Calculated properties

## Br substituting for one Ir atom 2.2 Å beneath the stepped Ir(211) surface
r2SCAN+rVV10 on rescaled rev-vdW-DF2 geometries results
remark: the same calculation in rev-vdW-DF2 missed its lab check on pure metals
substitutional formation energy E_f (μ_Br from gaseous HBr minus 1/2 H2, μ_Ir from bulk solid Ir): 4.57 eV
segregation energy relative to the equivalent site 4.6 Å below the surface (negative if this site is favored): -0.70 eV

## surface reaction Al(acac)(CH3)(ads) → Al(CH3)(ads) + acac(ads) on NiAl(110) with Al/Ni termination, acac: acetylacetonate
RPBE//rev-vdW-DF2 results
remark: DFT didn't follow the whole path
activation energy from the adsorbed reactant: 1.11 eV

## orthorhombic-phase Hf0.5Zr0.5O2 with TiN(111) top and bottom electrodes and 5.6 O atoms added per nm², O atom (bonded to 3 Ti at 2.08 to 2.16 Å, 1 Al at 2.11 Å and 1 Hf at 2.15 Å; bonded to the added Al; 1.2 Å outside the electrode's outer plane that the polarization points towards) at Al on N's site (in the electrode's outer plane that the polarization points towards) in a stack
LAK ΔSCF on r2SCAN geometries results
remark: atoms' shifts narrowly missed their lab check; one small model of the interface; the oxide has a head-to-head domain wall; includes a wider rearrangement of the stack; atoms move off their sites; the shift's zero is unsure by a few tenths of an eV
core-level O 1s binding-energy shift (relative to the mean line 3 to 5.5 Å from the metal in the orthorhombic Hf0.5Zr0.5O2 without the defect): 0.04 eV

## the gas-phase dissociative electron attachment e⁻ + Mo(NtBu)2Me → Mo(NtBu)Me⁻ + NtBu
ωB97M-V//ωB97X-D3(BJ) results
remark: not checked against measurements
thermochemical threshold at 0 K: 3.71 eV

## hydrogen at the symmetric [1-10] tilt boundary Σ3 (112) of fcc rhodium, interstitial solute, N/A = 5.65 nm⁻²
PBEsol + Landauer transport results
remark: the same calculation in r2SCAN missed its lab check on pure metals' clean boundaries; may not be converged
solute-induced increase in specific grain boundary resistance: -0.017 fΩ m²
resistance-area product: 0.369 fΩ m²
mean reflection coefficient for electrons: 45.8 %
G/A (Landauer): 1.243 ×10¹⁵ S/m²

## ZnO (zinc(II) oxide), missing O atom, charge +2, atom: Zn with 3 O at 1.89 to 1.90 Å, 2.4 Å from the defect
HSE06 ΔSCF on r2SCAN geometries results
remark: such values missed their lab check, which had only other elements
Zn 2p binding energy shift with respect to the pristine bulk: 1.81 eV

## Chevrel phase CdMo6S8, r2SCAN-optimized geometry
PBEsol results
average carrier speed at the Fermi level: 1.87 ×10⁵ m/s

## the gas-phase dissociative ionization e⁻ + RuF2(NH2) → RuF(NH2)⁺ + F + 2 e⁻
B2GP-PLYP-D3(BJ)//ωB97X-D3(BJ) results
remark: not checked against measurements; a ground state's spin is unsure; spin-contaminated
thermochemical threshold at 0 K: 12.80 eV

## O vacancy in amorphous Ga–Zn–O with a cation ratio Ga:Zn of 1:5, 4 sites averaged, 2 Ga and 1 Zn around the O site
HSE06 results
remark: a learned potential made the glass; not checked against measurements; the RPA puts such levels lower in energy
E_CBM - E(2+/0): 0.37 eV
Ec − E(+2/0), both charge states taken after any downhill hop: 0.08 eV
thermodynamic +2/0 transition level measured down from the CBM, both charges on a single site: 0.51 eV

## gaseous PH2(NH2), name: aminophosphine
ωB97M-V without VV10//ωB97X-D3(BJ) results
remark: not checked against measurements
electronic contribution to the mean static polarizability: 5.69 Å^3

## gas-phase reaction Si(NEt2)(OMe)3 → Si(OMe)3 + NEt2
ωB97M-V//PBE0-D3(BJ) results
remark: not checked against measurements
bond dissociation energy at 298 K (as an enthalpy): 431.6 kJ mol⁻¹
ΔGr at 298 K and 1 bar: 371 kJ mol⁻¹
ΔGr at 500 K and 1 bar: 329 kJ mol⁻¹
ΔGr at 700 K and 1 bar: 288 kJ mol⁻¹

## AlN (aluminum nitride) (P6_3mc), Bi_N at the inversion domain boundary with the IDB* structure on the (10-10) plane, charge state 0
r²SCAN results
QTAIM charge of Bi in the site adjacent to the fault plane: -2.17 e
nearest-neighbor distance of Bi on the site nearest the fault plane: 2.362 angstrom
bismuth Bader net charge away from the fault (bulk-like site): -2.13 e
dNN(Bi) far from the fault: 2.388 angstrom
ΔV_rel at a site remote from the fault plane: 25.9 Å^3

## O-covered Mo(110) (0.50 ML, threefold sites, 2×1), C atom (in C2H5; bonded to 2 H and C, and to 2 Mo of the surface) of reacted AlEt3 (split into C4H10Al (on O) and C2H5 (on Mo)), areal coverage of 0.89 per square nanometer
PBEsol ΔSCF on r2SCAN+rVV10 geometries results
remark: not checked against measurements; other products may be lower
core-level C 1s binding-energy shift (relative to C bonded to 2 H, C and Al in gaseous AlEt3, after adding the adsorbate-free surface's work function): -0.61 eV

## monoclinic hafnia, Fe at an interstitial site, charge +1, spin 3/2, about Ci symmetry, nucleus: Hf with 7 O at 2.04 to 2.24 Å, 3.8 Å from the atom with the most spin, mean of 2 alike
HSE06 results
Voronoi atomic spin population ρ: 0.004 electrons
integrated d spin density inside the atomic PAW sphere: 0.003 electrons

## glassy InGaZnO4, O atom (neighbours Zn at 1.92 Å (which has 4 O), Zn at 2.03 Å (4 O), In at 2.17 Å (6 O), In at 2.23 Å (6 O); 2.58 Å from the defect) at an O vacancy holding one H (charge +1; as H on metal; the missing O was bonded to 1 Ga and 2 Zn; nearest metals Ga at 1.7 Å, Zn at 2.2 Å, Zn at 2.3 Å, Ga at 3.2 Å and Ga at 3.4 Å)
r²SCAN results
remark: such values missed their lab check; a learned potential made the glass
¹⁷O C_Q: 2.31 MHz
quadrupole asymmetry parameter η: 0.25

## MgO (Fm-3m), Zr on Mg's site, in its lowest form at each charge
HSE06 results
remark: the supercell may bias an open shell's anisotropy; not checked against measurements
algebraically smallest eigenvalue of Pij, the elastic dipole tensor, in the 0 charge state (positive if the crystal expands): 9.8 eV
intermediate principal elastic dipole component, charge 0 (sign convention: positive = expansive): 9.8 eV
maximum eigenvalue of the elastic dipole tensor Pij for q = 0 (positive = expansive): 12.7 eV

## zincblende silicon carbide, P at an interstitial site, charge state +5
r²SCAN results
on-site force constant of P along the softest direction: 19.1 eV/Å²
on-site IFC of P (intermediate axis): 32.9 eV/Å²
on-site IFC of P (stiffest axis): 35.7 eV/Å²

## AlCl3·(CH3)2NNH2 adduct preceding gas-phase protolysis to Al(CH3N(CH3)NH)Cl2 and HCl, singlet state
ωB97M-V//ωB97X-D3(BJ) results
remark: not checked against measurements
relative enthalpy at 298 K (vs. separated reactants): -180.8 kJ mol⁻¹

## isolated Ru atom on substrate-free 1T-PtSe2 single layer with a cross-layer Se vacancy pair on nearest-neighbour top and bottom sites
rev-vdW-DF2 on r2SCAN+rVV10 geometries results
remark: not checked against measurements; leaving the opening costs more
permeation barrier across the sheet, referenced to the landing site: 0.92 eV

## a-Al2O3 slab with 7.2 surface OH per nm², phenol adsorbed, simulation cell cross-section 1.11 nm²
transition-state theory on ωB97M-V//r2SCAN+rVV10 results
remark: not checked against measurements; includes a surface proton's move; one patch of a glass that a learned potential made; the slab has a lower form
Arrhenius Ea for molecular desorption at 250 °C: 1.21 eV
log10(k_des/s⁻¹) for molecular desorption at 150 °C: 3.6
log10(k_des/s⁻¹) for molecular desorption at 250 °C: 6.4
log10(k_des/s⁻¹) for molecular desorption at 350 °C: 8.3
log10(k_des/s⁻¹) for molecular desorption at 450 °C: 9.6

## a 2-atom Pt cluster on monolayer 1T-HfS2, lowest form found, including any reaction with the surface
r2SCAN+rVV10 results
remark: this method missed its lab check; it reacts with the surface, and a lower structure may well be missing
energy released per atom when isolated adatoms aggregate into the cluster (positive if exothermic): 0.12 eV
E_form per atom (vs. bulk metal): 1.37 eV
average binding energy per atom of the supported cluster, free-atom reference (positive = bound): 4.74 eV

## freestanding (110)-oriented rutile TiO2 (P42/mnm) film 4 cation layers thick, 2×1 in-plane cell, uptake of 4 HF per face per 38 Å²
LDA on r2SCAN+rVV10 geometries results
remark: not checked against measurements
surface energy σ (mean of both faces, relative to the crystal and free HF at 0 K): -1.27 J m⁻²
adsorption energy per HF relative to the bare film (negative if favorable): -1.218 eV

## Mg/Ta co-substituted wurtzite GaN with cation-site fractions of 25% Mg and 12.5% Ta, 0 GPa, one Ga30Mg12Ta6N48 quasirandom supercell, spatially uniform +P to −P switching through P6_3/mmc
r2SCAN+rVV10 results
remark: this method missed its lab check; real films switch at far lower fields
intrinsic coercive field from the maximum slope of the switching path, forward: 22.4 MV/cm
intrinsic coercive field from max. dE/dP along the path, backward switching: 21.5 MV/cm

## Cu3Al (Pmmn), random substitution of aluminum by copper, 6.2 defects per 100 lattice sites, i.e. 25% of the Al sublattice
PBEsol results
root mean square deviation (RMSD) of atomic positions from the lattice sites: 0.02 angstrom
largest principal strain against the perfect crystal at equal volume (in any cell, uncertain by up to 2 points): 0.4 %